Calculated properties

According to PET-OMat-S (machine-learned potential), Ge substituting for P (site 2 of 3) in Nb4AsP3 [Cc] (1 in 12) has a substitution energy of 1.57 eV. At the PET-OMat-S (machine-learned potential) level, Pb(Sn) in hexagonal C2CdSnZr4 [P-6m2, no. 187] (substitution level 1/4) shows a substitution energy of 0.53 eV. According to PBE+D3(BJ), P(S) (site 2 of 2) in trigonal ordered MoSSe0.5Te0.5 [P3m1, no. 156] (substitution level 1/8) has a substitution energy of 1.45 eV. According to rev-vdW-DF2, Y(Lu) in tetragonal lutetium dihydride [I4/mmm, no. 139] ((001)-oriented, in-plane biaxial strain of -2%, 1 of 8 sites doped) has a substitution energy of -0.02 eV. According to PBEsol, Ru(Co) (next to 12 Co) in tetragonal Co3Fe [P4/mmm, no. 123] (substitution level 1/24) has a substitution energy of 0.69 eV. At the vdW-DF2 level, Sb(Se) (next to 1 Nb and 2 W) in orthorhombic NbSe4W [Pmma, no. 51] (substitution level 1/16) (remark: doubtful: it includes the strain energy of another functional's geometry) shows a substitution energy of 2.16 eV. According to MACE-MPA-0 (machine-learned potential), As(S) in cubic hafnium oxysulfide [P2_13, no. 198] (substitution level 1/8) has a substitution energy of 2.84 eV. According to PBE, Nb(Hf) (next to 1 S and 5 Se) in a sheet of Hf2S2Se4Zr (substitution level 1/6) has a substitution energy of 1.96 eV. At the PBE+D3(BJ) level, Br(Te) (site 3 of 3) in trigonal ordered TiS0.5Se0.75Te0.75 [P3m1, no. 156] (substitution level 1/9) shows a substitution energy of -1.23 eV. At the PBEsol level, Si(Al) (site 2 of 2) in rhombohedral ordered In0.5Ga0.5AlO3 [R3, no. 146] (substitution level 1/8) shows a substitution energy of 2.80 eV. At the r2SCAN level, C(N) in zinc-blende gallium(III) nitride (substitution level 1/16) shows a substitution energy of 3.61 eV. According to r2SCAN+rVV10, In(Pb) (8-fold site) in shandite Ni3Pb2S2 (substitution level 1/8) (remark: doubtful: it includes the strain energy of another functional's geometry) has a substitution energy of -0.34 eV. According to vdW-DF-C09, S(P) in rhombohedral ordered Ga0.5Al0.5P0.5Sb0.5 [R3m, no. 160] (substitution level 1/7) (remark: doubtful: it includes the strain energy of another functional's geometry) has a substitution energy of 0.03 eV. According to RPBE, Te substituting for I in CsICl2 [R-3m] (1 in 8) (remark: doubtful: it includes the strain energy of another functional's geometry) has a substitution energy of 0.88 eV. According to PBE, Sc(Hf) (site 1 of 2) in monoclinic C2HfSi [Cm, no. 8] (1 in every 8, with -1.5% equibiaxial strain parallel to (11-20) in the ordered crystal's frame) has a substitution energy of 0.98 eV. At the PBE level, Sn substituting for Si in tetragonal WSi2 [I4/mmm] (1 in 18) (remark: doubtful: it includes the strain energy of another functional's geometry) shows a substitution energy of 2.48 eV. According to SevenNet-0+D3(BJ) (machine-learned potential), Ba(Rb) in orthorhombic rubidium bromide [Immm, no. 71] ((110)-oriented, in-plane biaxial strain of +3%, 1 of 16 sites doped) has a substitution energy of -1.41 eV. At the PET-OMat-S+D3(BJ) (machine-learned potential) level, Mo(V) in tetragonal CuLi2S4V [P-42m, no. 111] (substitution level 1/4) shows a substitution energy of 1.38 eV. According to PBE+D3(BJ), Cl(S) (site 5 of 6) in trigonal HfNbS6Sn [P3m1, no. 156] (substitution level 1/24) has a substitution energy of -0.66 eV. At the PBE+D4 level, Te(As) in tetragonal AsHMg2 [P4/mmm, no. 123] (substitution level 1/8) shows a substitution energy of 0.19 eV. At the SevenNet-l3i5 (machine-learned potential) level, Zn(Al) in Heusler AlNbRu2 (substitution level 1/8) shows a substitution energy of 1.47 eV. According to PBEsol, Cs(Ba) in tetragonal Ba2CuHgO4 [P4/mmm, no. 123] (substitution level 1/8) has a substitution energy of 3.31 eV. According to vdW-DF-cx, Au(Pt) (site 2 of 8) in monoclinic ordered PtGe0.5Si0.5 [Pm, no. 6] (substitution level 1/16) (remark: doubtful: it includes the strain energy of another functional's geometry) has a substitution energy of 1.50 eV. At the PBEsol level, Ag substituting for Cu in LaCuGa3 [I4mm] (1 in 5) shows a substitution energy of 0.28 eV.